Simulation summary

adsorbed MoF$_6$ on a-Si$_2$N$_2$O with coverages of 1.7 nm⁻² NH$_2$, 3.4 nm⁻² OH and 3.4 nm⁻² NH, coverage 0.85 per nm², intact | r2SCAN+rVV10 (remark: one small patch, and a learned potential made the glass; the surface is metastable, as it has a lower form) | shortest bond from adsorbate Mo to surface N: 2.25 Å | shortest hydrogen bond (O-H···F, from the surface's H to the acceptor): 1.86 Å | largest change in Mo-F bond length on adsorption: 0.078 Å
MoN(PF$_3$)$_3$(ads) on β-Mo$_2$N(001) (Mo/N-term.) | rev-vdW-DF2 (remark: the program warned about an electronic state) | shortest bond from adsorbate Mo to surface N: 2.21 Å | shortest bond from adsorbate Mo to surface Mo: 2.66 Å | shortest bond from adsorbate F to surface Mo: 2.27 Å | shortest bond from adsorbate N to surface Mo: 2.02 Å | longest Mo-P bond length within the adsorbate: 2.32 Å | longest F-P bond length within the adsorbate: 1.73 Å